First-principles data

Calculations on Li on the Ga site paired with a vacant N site (Li(Ga)–Va(N)) in GaN (charge 0, spin 1/2, about Cs symmetry, nucleus: Ga with 4 N at 1.93 to 1.98 Å, 6.21 Å from the atom with the most spin) with r2SCAN on HSE06 geometries (remark: this charge is never the stable one; rough, as it's sensitive to the k-mesh; the isotropic part lacks core polarization; in a test radical the isotropic part was over 25% off the all-electron value) yield a ⁶⁹Ga isotropic hyperfine coupling of 20.3 MHz and a dipolar hyperfine coupling T(⁶⁹Ga) (A∥ = A_iso + 2T) of 1.30 MHz.